DFT results

Calculations on the (100) surface of ZrRuPdGa (space group I-4m2) (6.3 Å film) with r²SCAN yield an average distance from each atom to its closest neighbor of 2.654 angstrom, a distance between the top and bottom atomic planes of the slab of 4.429 angstrom and a closest atom–atom distance of 2.601 angstrom.
Calculations on the (10-10) surface of MgCdZnS3 (space group P63mc) (3.4 Å film) with HSE06 yield an average distance from each atom to its closest neighbor of 2.245 angstrom, a distance between the top and bottom atomic planes of the slab of 3.633 angstrom and a closest atom–atom distance of 2.087 angstrom.
Calculations on a sheet of SeTeZr (space group Cm) (1-layer) with r²SCAN+D3(BJ) yield an average distance from each atom to its closest neighbor of 2.754 angstrom, a thickness between the outermost atoms of 3.668 angstrom, an a of 3.893 angstrom and a b of 13.51 angstrom.
With HSE06, we obtain for BrF2KPb(100) (space group Cmcm) (film thickness 8.9 Å) an average distance from each atom to its closest neighbor of 2.568 angstrom, a distance between the top and bottom atomic planes of the slab of 8.785 angstrom and a closest atom–atom distance of 2.244 angstrom.
With r²SCAN, we obtain for PtSbSr(11-20) (space group P-6m2) (film thickness 11.3 Å) an average distance from each atom to its closest neighbor of 2.811 angstrom, a distance between the top and bottom atomic planes of the slab of 9.601 angstrom and a closest atom–atom distance of 2.553 angstrom.
With r²SCAN, we obtain for the (100) surface of In3Ga2Sb5 (space group I-4m2) (9.0 Å film) an average distance from each atom to its closest neighbor of 2.727 angstrom, a distance between the top and bottom atomic planes of the slab of 7.462 angstrom and a closest atom–atom distance of 2.640 angstrom.
Calculations on Ca3Mg4(0001) (space group P6_3/m) (film thickness 13.6 Å) with r²SCAN yield an average distance from each atom to its closest neighbor of 3.327 angstrom, a distance between the top and bottom atomic planes of the slab of 11.15 angstrom and a closest atom–atom distance of 3.203 angstrom.
Calculations on FeRu2V5(100) (space group I4/mmm) (film thickness 10.3 Å) with r²SCAN yield an average distance from each atom to its closest neighbor of 2.461 angstrom, a distance between the top and bottom atomic planes of the slab of 8.373 angstrom and a closest atom–atom distance of 2.327 angstrom.